## tetragonal ordered Sr₂Mg₀.₅Zn₀.₅ (#123)
DFT-r2SCAN results
formation energy from the elements: -0.07 eV atom⁻¹

## tetragonal NaBa₂Al₂H₁₁ (#139)
DFT-r2SCAN results
formation energy from the elements: -0.40 eV atom⁻¹